orthorhombic K<sub>3</sub>GaCl<sub>6</sub> (No. 36); r²SCAN+rVV10; VBM-referenced center of mass of the occupied Cl 3p partial DOS: -2.01 eV
orthorhombic RbEr<sub>2</sub>Cu<sub>3</sub>S<sub>5</sub> (No. 63); r2SCAN meta-GGA; VBM-referenced center of mass of the occupied S 3p partial DOS: -3.45 eV
In5AtBr4 (C2/m); r²SCAN+rVV10; VBM-referenced center of mass of the occupied Br 4p partial DOS: -3.37 eV
cubic Fr<sub>2</sub>RbTlCl<sub>6</sub> (No. 225); r²SCAN+rVV10; VBM-referenced center of mass of the occupied Cl 3p partial DOS: -0.73 eV
monoclinic Ga<sub>2</sub>SbTe<sub>4</sub>Cl<sub>7</sub> (No. 14); r²SCAN+rVV10; VBM-referenced center of mass of the occupied Cl 3p partial DOS: -3.15 eV
monoclinic Rb<sub>2</sub>Ga<sub>2</sub>Te<sub>3</sub> (No. 12); r²SCAN+rVV10; VBM-referenced center of mass of the occupied Te 5s partial DOS: -10.61 eV; Te 5p electron count per atom (filled states): 4.6; VBM-referenced center of mass of the occupied Te 5p partial DOS: -1.84 eV
BaHfSe2S (P4/mmm); r²SCAN+rVV10; VBM-referenced center of mass of the occupied S 3p partial DOS: -2.61 eV
monoclinic HgSb<sub>2</sub>Se<sub>4</sub> (No. 12); r²SCAN+rVV10; VBM-referenced center of mass of the occupied Se 4p partial DOS: -2.48 eV
CsCaGaS3 (Cmcm); r²SCAN+rVV10; VBM-referenced center of mass of the occupied S 3p partial DOS: -1.59 eV
tetragonal Ag<sub>2</sub>BeSnSe<sub>4</sub> (No. 82); r²SCAN+rVV10; VBM-referenced center of mass of the occupied Se 4p partial DOS: -2.94 eV
monoclinic K<sub>2</sub>Cu<sub>2</sub>PaS<sub>4</sub> (No. 12); r2SCAN meta-GGA; VBM-referenced center of mass of the occupied Pa 5f partial DOS: -2.11 eV; S 3p electron count per atom (filled states): 4.8; VBM-referenced center of mass of the occupied S 3p partial DOS: -4.53 eV
orthorhombic CdGeAsP (No. 24); r2SCAN meta-GGA; VBM-referenced center of mass of the occupied As 4s partial DOS: -10.80 eV; As 4p electron count per atom (filled states): 3.9; VBM-referenced center of mass of the occupied As 4p partial DOS: -2.67 eV; P 3p electron count per atom (filled states): 4.0; VBM-referenced center of mass of the occupied P 3p partial DOS: -2.95 eV
monoclinic CrPSe<sub>3</sub>S (No. 12); r²SCAN+rVV10; VBM-referenced center of mass of the occupied S 3p partial DOS: -3.86 eV
RbNa2SbS4 (I-42m); r²SCAN+rVV10; VBM-referenced center of mass of the occupied S 3p partial DOS: -1.19 eV
orthorhombic ZnSnAsP (No. 24); r2SCAN meta-GGA; VBM-referenced center of mass of the occupied As 4s partial DOS: -10.84 eV; As 4p electron count per atom (filled states): 4.0; VBM-referenced center of mass of the occupied As 4p partial DOS: -2.78 eV; P 3p electron count per atom (filled states): 4.1; VBM-referenced center of mass of the occupied P 3p partial DOS: -3.05 eV
trigonal CsAgMoCl<sub>6</sub> (No. 149); r²SCAN+U+rVV10; VBM-referenced center of mass of the occupied Cl 3p partial DOS: -2.71 eV
monoclinic Ba<sub>9</sub>La<sub>2</sub>S<sub>12</sub> (No. 12); r²SCAN+rVV10; VBM-referenced center of mass of the occupied S 3p partial DOS: -0.82 eV
monoclinic RbAcVS<sub>4</sub> (No. 11); r²SCAN+rVV10; VBM-referenced center of mass of the occupied V 3d partial DOS: -3.13 eV; S 3p electron count per atom (filled states): 4.7; VBM-referenced center of mass of the occupied S 3p partial DOS: -3.23 eV
orthorhombic KAgSiAs<sub>2</sub> (No. 67); r²SCAN+rVV10; VBM-referenced center of mass of the occupied As 4s partial DOS: -10.57 eV; As 4p electron count per atom (filled states): 3.9; VBM-referenced center of mass of the occupied As 4p partial DOS: -2.85 eV
CsBiSe2 (R-3m); r²SCAN+rVV10; VBM-referenced center of mass of the occupied Se 4p partial DOS: -1.44 eV
monoclinic ordered ZnGeAs<sub>0.5</sub>P<sub>1.5</sub> (No. 5); r2SCAN meta-GGA; VBM-referenced center of mass of the occupied As 4s partial DOS: -10.91 eV; As 4p electron count per atom (filled states): 3.9; VBM-referenced center of mass of the occupied As 4p partial DOS: -2.94 eV; P 3p electron count per atom (filled states): 4.0; VBM-referenced center of mass of the occupied P 3p partial DOS: -3.30 eV
AuInS2 (Ibam); r²SCAN+rVV10; VBM-referenced center of mass of the occupied S 3p partial DOS: -3.32 eV
La2CdCl8 (C2/m); r²SCAN+rVV10; VBM-referenced center of mass of the occupied Cl 3p partial DOS: -1.58 eV
orthorhombic LaCuSnSe<sub>3</sub> (No. 62); r2SCAN meta-GGA; VBM-referenced center of mass of the occupied Sn 5s partial DOS: -5.76 eV; Sn 5p electron count per atom (filled states): 1.7; Se 4p electron count per atom (filled states): 4.6; VBM-referenced center of mass of the occupied Se 4p partial DOS: -2.87 eV
monoclinic Ba<sub>2</sub>CdUS<sub>6</sub> (No. 12); r²SCAN+rVV10; VBM-referenced center of mass of the occupied U 5f partial DOS: -1.27 eV; S 3p electron count per atom (filled states): 4.8; VBM-referenced center of mass of the occupied S 3p partial DOS: -1.75 eV
cubic Tl<sub>6</sub>MnCl<sub>8</sub> (No. 225); r²SCAN+U+rVV10; VBM-referenced center of mass of the occupied Cl 3p partial DOS: -2.31 eV
monoclinic Tl<sub>2</sub>AgCrBr<sub>6</sub> (No. 14); r²SCAN+U+rVV10; VBM-referenced center of mass of the occupied Cr 3d partial DOS: -2.41 eV; Br 4p electron count per atom (filled states): 5.4; VBM-referenced center of mass of the occupied Br 4p partial DOS: -2.04 eV
monoclinic Ba<sub>3</sub>In<sub>2</sub>As<sub>4</sub> (No. 15); r²SCAN+rVV10; VBM-referenced center of mass of the occupied As 4s partial DOS: -9.92 eV; As 4p electron count per atom (filled states): 4.4; VBM-referenced center of mass of the occupied As 4p partial DOS: -1.72 eV
rhombohedral SrBi<sub>2</sub>Te<sub>4</sub> (No. 166); r²SCAN+rVV10; VBM-referenced center of mass of the occupied Te 5p partial DOS: -2.06 eV
orthorhombic Rb<sub>2</sub>NaGaAs<sub>2</sub> (No. 72); r²SCAN+rVV10; VBM-referenced center of mass of the occupied As 4s partial DOS: -9.53 eV; As 4p electron count per atom (filled states): 4.3; VBM-referenced center of mass of the occupied As 4p partial DOS: -1.36 eV
Cu2SiTe3 (Fdd2); r²SCAN+rVV10; VBM-referenced center of mass of the occupied Te 5p partial DOS: -3.85 eV
tetragonal TlHCl<sub>2</sub> (No. 140); r²SCAN+rVV10; VBM-referenced center of mass of the occupied Cl 3p partial DOS: -2.37 eV